First-principles data

A neutral Y-on-La antisite (Y_La) (site 5 of 5) in La12Y3Sc (P4/mmm, tetragonal) (32-atom simulation cell, with respect to the elemental phases) was studied in r2SCAN, where its formation energy equals 0.1 eV.

Within PET-OMat-S (machine-learned potential), a neutral Ba vacancy (10-fold site) in Ba2MnS3 (Pnma) (48-atom cell, from the pure elements) (remark: not the ground state) is found to have a formation energy of 4.8 eV.

A neutral native Sc interstitial (Sc_i) in ScMnAsO (P4/nmm, tetragonal) (32-atom simulation cell, with respect to the elemental phases) was studied in PBEsol, where its formation energy equals 2.4 eV.

A neutral Ru-on-La antisite (Ru_La) in LaYRu2Zn (Imm2, orthorhombic) (30-atom simulation cell, with respect to the elemental phases) was studied in HSE06 (remark: doubtful: it includes the strain energy of another functional's geometry), where its formation energy equals 2.7 eV.

A neutral Si vacancy in Ge5Si2C (Cmm2) (32-atom cell, from the pure elements) was studied in MACE-MPA-0 (machine-learned potential), where its formation energy equals 1.4 eV.

Within PET-MAD-S 1.6 (machine-learned potential), a neutral W vacancy (site 2 of 2) in W2Mo3AlN6 (P3m1) (48-atom cell, from the pure elements) is found to have a formation energy of 1.0 eV.

Within LAK, a neutral Na-on-Ir antisite (Na_Ir) in NaIrS2 (R-3m, rhombohedral) (28-atom simulation cell, with respect to the elemental phases) (remark: doubtful: it includes the strain energy of another functional's geometry) is found to have a formation energy of -0.1 eV.

A neutral Ni-on-Ti antisite (Ni_Ti) (15-fold site) in Ti10NiSnSb4 (C2, monoclinic) (32-atom simulation cell, with respect to the elemental phases) was studied in HSE06 (remark: doubtful: it includes the strain energy of another functional's geometry), where its formation energy equals 1.1 eV.

A neutral native Sn interstitial (Sn_i) in AuIn2Sn2Sb (R-3m, rhombohedral) (24-atom simulation cell, with respect to the elemental phases) was studied in PBEsol (remark: doubtful: the cells may differ in a second way, such as a distortion that only some of them made, so their differences needn't come from the stated change), where its formation energy equals 0.2 eV.

A neutral In vacancy (7-fold site) in Rh3In4 (R-3m) (28-atom cell, Rh-rich) was studied in HSE06 (remark: doubtful: it includes the strain energy of another functional's geometry), where its formation energy equals 2.1 eV.

A neutral H interstitial in Pb2Cd2SnSe5 (C2/m) (30-atom cell, from the pure elements) was studied in r²SCAN+rVV10, where its formation energy equals 1.5 eV.

Within HSE06, a neutral Y vacancy in YSc2N (R-3m) (36-atom cell, from the pure elements) (remark: doubtful: it includes the strain energy of another functional's geometry) is found to have a formation energy of 0.0 eV.

A neutral Y vacancy (site 4 of 4) in Y8C4Bi (C2/m) (26-atom cell, from the pure elements) was studied in r2SCAN, where its formation energy equals 2.9 eV.

Within r²SCAN+rVV10, a neutral Nb-on-Ni antisite (Nb_Ni) in Nb2PtNi (I4/mmm, tetragonal) (36-atom simulation cell, with respect to the elemental phases) is found to have a formation energy of 1.2 eV.

Within HSE06, a neutral In interstitial in Y3Rh4In7 (P-1) (28-atom cell, from the pure elements) (remark: doubtful: it includes the strain energy of another functional's geometry) is found to have a formation energy of 1.0 eV.

A neutral vacancy on the Au sublattice (V_Au) (site 1 of 2) in MgAu6Ag (P-6m2, hexagonal) (24-atom simulation cell, with respect to the elemental phases) was studied in r²SCAN+SOC (remark: doubtful: it includes the strain energy of another functional's geometry), where its formation energy equals 0.6 eV.

Within r²SCAN+D3(BJ)-ATM+SOC, a neutral Zn-on-Ag antisite in Zr4AgZn (P4/mmm) (24-atom cell, from the pure elements) (remark: doubtful: it includes the strain energy of another functional's geometry) is found to have a formation energy of -0.1 eV.

A neutral O interstitial in InAl5P2As4 (Pm) (24-atom cell, from the pure elements) was studied in HSE06 (remark: doubtful: it includes the strain energy of another functional's geometry), where its formation energy equals -2.0 eV.

Within HSE06, a neutral O interstitial in Sc12TiIn3 (P4/mmm) (32-atom cell, from the pure elements) (remark: doubtful: it includes the strain energy of another functional's geometry) is found to have a formation energy of -6.3 eV.

Within LDA, a neutral In-on-P antisite (In_P) (site 3 of 3) in In5AlN3P3 (P3m1, trigonal) (36-atom simulation cell, with respect to the elemental phases) (remark: doubtful: it includes the strain energy of another functional's geometry) is found to have a formation energy of 3.4 eV.

A neutral vacancy on the Pb sublattice (V_Pb) in ordered PbSe0.5Te0.5 (I4_1/amd, tetragonal) (32-atom simulation cell, with respect to the elemental phases) was studied in PET-OMat-S (machine-learned potential), where its formation energy equals 1.8 eV.

A neutral Ti-on-Pd antisite (Ti_Pd) (14-fold site) in Ti3Pd4 (R-3, rhombohedral) (28-atom cell, Pd-rich growth conditions) was studied in MACE-MPA-0 (machine-learned potential), where its formation energy equals 2.3 eV.

A neutral Mg-on-Rh antisite in Mg6RhPt (C2/m) (32-atom cell, from the pure elements) was studied in PET-OMat-S (machine-learned potential), where its formation energy equals 1.1 eV.

A neutral As-on-P antisite (As_P) in InGa3PAs3 (R3m, rhombohedral) (32-atom simulation cell, with respect to the elemental phases) was studied in PBEsol, where its formation energy equals 0.0 eV.

Within r²SCAN+rVV10, a neutral Nb-on-Sn antisite (Nb_Sn) (site 2 of 2) in NbMoSn2S8 (Pmm2, orthorhombic) (24-atom simulation cell, with respect to the elemental phases) is found to have a formation energy of -2.9 eV.

A neutral vacancy on the Ga sublattice (v_Ga) (site 1 of 2) in V12Ga3Sn (Pmmm, orthorhombic) (32-atom simulation cell, with respect to the elemental phases) was studied in PBEsol, where its formation energy equals 3.8 eV.

Within PBEsol, a neutral Cu-on-Ir antisite (Cu_Ir) in IrCo3Ag3Cu (P-4m2, tetragonal) (32-atom simulation cell, with respect to the elemental phases) is found to have a formation energy of -0.8 eV.

Within r2SCAN, a neutral N-on-C antisite (N_C) in Ti4CrCN4 (R-3m, rhombohedral) (40-atom simulation cell, with respect to the elemental phases) is found to have a formation energy of -1.8 eV.

Within N12, a neutral P-on-Cu antisite in La3Cu4P4O2 (I4/mmm) (26-atom cell, from the pure elements) (remark: doubtful: it includes the strain energy of another functional's geometry) is found to have a formation energy of 1.5 eV.

A neutral vacancy on the N sublattice (V_N) in CaPtN (P4_2/mmc, tetragonal) (24-atom simulation cell, with respect to the elemental phases) was studied in OFR2 (remark: doubtful: it includes the strain energy of another functional's geometry), where its formation energy equals 1.6 eV.

Within PBEsol, a neutral vacancy on the K sublattice (V_K) in K2RuO2F4 (C2/m, monoclinic) (36-atom simulation cell, with respect to the elemental phases) is found to have a formation energy of 4.7 eV.

A neutral Ga-on-In antisite (site 1 of 4) in In4GaBAs6 (P1) (36-atom cell, from the pure elements) was studied in PET-OMAD-S (machine-learned potential), where its formation energy equals -0.4 eV.